crystal  functional  remark  result
GeSiTe glass (atomic ratio Ge:Si:Te = 11:25:64)  r2SCAN with HSE06's shift  a learned potential made the glass; this method failed a lab check: Tauc gap, between like materials  computed Tauc band gap 0.824 eV
GeSbSe glass (atomic ratio Ge:Sb:Se = 24:35:41)  r2SCAN with HSE06's shift  a learned potential made the glass; this method failed a lab check: Tauc gap, between like materials  computed Tauc band gap 0.617 eV
Al19.2Zr11.3La7.2O62.3 glass  r2SCAN with HSE06's shift  a learned potential made the glass  computed Tauc band gap 5.51 eV; refractive index at 633 nm 1.916
Sr15.7Ta14.2Y4.9Al2.6O62.5 glass  r2SCAN+rVV10  a learned potential made the glass  density 5.945 g/cm³; elastic modulus 70.2 GPa; mean coordination of the cations 6.14; average bond length d_avg 2.292 angstrom; formation energy E_f -3.31 eV/atom
amorphous Si59Ta30La11 oxynitride with 19% N  a learned potential  -  density 4.503 g/cm³; number density n 68.08 atoms/nm³; average cation CN 4.686
amorphous In71Ga19Si10 oxide  r2SCAN+rVV10  a learned potential made the glass  density 6.216 g/cm³; elastic modulus 108 GPa; mean coordination of the cations 5.29; average bond length d_avg 2.075 angstrom; formation energy E_f -1.96 eV/atom
Si23.5Mg15Zr2O46.4N13.1 glass  r2SCAN+rVV10  a learned potential made the glass  density 2.902 g/cm³; elastic modulus 119 GPa; mean coordination of the cations 4.35; average bond length d_avg 1.851 angstrom; formation energy E_f -2.57 eV/atom
Sn20.1Ga11.5Al4.3O64 glass  r2SCAN+rVV10  a learned potential made the glass  density 5.896 g/cm³; elastic modulus 124 GPa; mean coordination of the cations 5.34; average bond length d_avg 1.995 angstrom; formation energy E_f -1.96 eV/atom
amorphous As20Se80  r2SCAN with HSE06's shift  a learned potential made the glass  refractive index at 1550 nm 2.728
amorphous Si89Sr11 oxynitride with 12% N  r2SCAN  a learned potential made the glass  energy of formation -2.681 eV/atom
GeTeSe glass (atomic ratio Ge:Te:Se = 5:45:50)  r2SCAN  a learned potential made the glass  εs 22.2
Si28Ge5.3O66.7 glass  r2SCAN with HSE06's shift  a learned potential made the glass  computed Tauc band gap 6.26 eV; refractive index at 633 nm 1.501
GeSiS glass (atomic ratio Ge:Si:S = 22:44:34)  r2SCAN  a learned potential made the glass  εs 11.9
amorphous Ga47In29Sn24 oxide  r2SCAN+rVV10  a learned potential made the glass  density 6.184 g/cm³; elastic modulus 120 GPa; mean coordination of the cations 5.29; average bond length d_avg 2.025 angstrom; formation energy E_f -1.87 eV/atom
amorphous Hf49Al27Ti24 oxide  r2SCAN with HSE06's shift  a learned potential made the glass  computed Tauc band gap 4.29 eV; refractive index at 633 nm 2.067
amorphous In36Al26Ga24Sn14 oxide  r2SCAN with HSE06's shift  a learned potential made the glass  refractive index at 633 nm 1.942